formula & space group & case & method & remark & ω_max(Γ) [cm^-1] \\
\hline
WMo3Se8 & P-6m2, #187 & uniaxial strain ∥ [11-20]: +1.5% & GFN1-xTB (tight binding) & doubtful: it relaxed to a cell whose proportions differ from the given one's by over 8%; without LO-TO splitting & 299 \\
double perovskite Ba2ScNbO6 & Fm-3m & - & HSE06 & without LO-TO splitting & 811 \\
Zr2GaN & R3m, #160 & - & PBEsol & without LO-TO splitting & 530 \\
CsRb2P & Fm-3m & on the lattice of CsRb2As & HSE06 & without LO-TO splitting & 90 \\
SrCaCu2As2 & P-3m1, #164 & - & PET-OMat-S (machine-learned potential) & without LO-TO splitting & 206 \\
HfTa2N & P4/nmm & at 2 GPa & r2SCAN & without LO-TO splitting & 562 \\
MoAgGa2 & P4/mmm & - & PBEsol & without LO-TO splitting & 237 \\
Ti3ZnAl3Si2 & P-62m, #189 & - & PET-OMat-S (machine-learned potential) & without LO-TO splitting & 407 \\
Bi3S3O2 & I4/mmm & +1.6% biaxial strain in the (001) plane & PET-OMat-S+D3(BJ) (machine-learned potential) & without LO-TO splitting & 518 \\
HgIn4Sb4S & R3m, #160 & uniaxial strain ∥ [1-100]: +2% & r2SCAN & without LO-TO splitting & 300 \\
KTlCu4Nb2S8 & Pm & -1% biaxial strain in the (100) plane & PBEsol & without LO-TO splitting & 446 \\
Ni3Zn & Pm-3m, #221 & - & HSE06 & without LO-TO splitting & 276 \\
BaMnWO6 & P312, #149 & uniaxial strain ∥ [11-20]: -2% & r2SCAN & without LO-TO splitting & 805 \\
Ta2Se3 & P21/m & -1% biaxial strain in the (010) plane & r2SCAN & without LO-TO splitting & 283 \\
Nb4AsP3 & Pmm2, #25 & (001) plane strained biaxially by -4.5% & r2SCAN & without LO-TO splitting & 406 \\
CaAuLi & Imm2, #44 & at a pressure of 3 GPa & r2SCAN & without LO-TO splitting & 393 \\
Ag2AuIn & P4/mmm, #123 & - & rev-vdW-DF2 & without LO-TO splitting & 147 \\
Cu4Si & I4/m, #87 & - & r2SCAN & without LO-TO splitting & 277 \\
Ga3AlP2Sb2 & R3m, #160 & uniaxial strain ∥ [11-20]: -2.4% & r2SCAN & without LO-TO splitting & 434 \\
Mg2Pd3Sb & P-3m1, #164 & - & r2SCAN & without LO-TO splitting & 257 \\
TaTiNi2Ge4 & P4mm & at 10 GPa & PET-OMat-S (machine-learned potential) & without LO-TO splitting & 302 \\
Hg2Zn3S4Se & R3m, #160 & - & r2SCAN & without LO-TO splitting & 335 \\
CdSnSeO6 & P312 & - & LDA+U & without LO-TO splitting & 667 \\
ZrV2C2 & Immm & on the lattice of TiV2C2 & HSE06 & without LO-TO splitting & 770 \\
Pd2AuZn3 & P4/mmm, #123 & - & vdW-DF3-opt1 & without LO-TO splitting & 204 \\
Cu3Ag & Cmmm, #65 & - & HSE06 & without LO-TO splitting & 224 \\
Mo2PtCo & Pmm2, #25 & - & r2SCAN & without LO-TO splitting & 247 \\
MgTaF6 & Fm-3m, #225 & - & r2SCAN & without LO-TO splitting & 686 \\
TaGe & I4_1md, #109 & - & PBEsol & without LO-TO splitting & 262 \\
ZrCuSi2 & P4/nmm, #129 & - & MACE-MPA-0 (machine-learned potential) & without LO-TO splitting & 328 \\
SnPb2O4 & P1, #1 & - & rVV10 & without LO-TO splitting & 615 \\
IrWO4 & I4_1md, #109 & - & MACE-MPA-0 (machine-learned potential) & without LO-TO splitting & 567 \\